First-principles data

Q: What does HSE06 hybrid DFT give for a Zr dopant on a Ga site in beta-gallia [C2/m]?
A: The net spin moment (charge +1) is 0 μB.

Task: estimate the HSE06 hybrid DFT result for the (101) surface of ZnBeO2 [I-42d] (ending in half a plane of O over Zn, from the bulk band edges).
Answer: ionization potential 6.8 eV

Task: estimate the r2SCAN+rVV10 with HSE06 band edges result for the S self-interstitial in BaS4Tb2 [Pnma] (Δμ at the growth limit of lowest defect ΔHf) (remark: further charges may be stable).
Answer: formation energy with Fermi level in mid gap 0.93 eV

Task: estimate the HSE06 hybrid DFT result for a H interstitial defect adjacent to a F dopant on an O site in sapphire (aluminium oxide) (remark: a lower state of F_O–H_i(+3) may be missing; shallow levels aren't counted).
Answer: highest stable charge 3 e

Q: What does r2SCAN with HSE06 band edges give for a Ba-on-Cs antisite defect in Dion–Jacobson layered perovskite Ba2CsO10Ta3?
A: The transition level above valence band (+1/0) is 3.37 eV and the transition level below conduction band (+1/0) is 0.01 eV.

Task: estimate the r2SCAN with HSE06 band edges result for a vacant Lu site in lutetium gallium garnet [Ia-3d] (Δμ at the growth limit of lowest defect ΔHf).
Answer: formation energy with Fermi level at valence band top (charge +3) 6.16 eV, formation energy with Fermi level at valence band top (charge -2) 9.21 eV and formation energy with Fermi level at valence band top (charge -3) 11.41 eV

Task: estimate the HSE06 hybrid DFT result for interstitial S in SiS2 [P21/c].
Answer: transition level above valence band (+1/0) 0.63 eV, transition level below conduction band (+1/0) 3.45 eV, transition level above valence band (0/-2) 3.49 eV and transition level below conduction band (0/-2) 0.59 eV

Task: estimate the r2SCAN meta-GGA result for Cr2Cu5O10 [P-1].
Answer: magnetic moment 0.2 μB/atom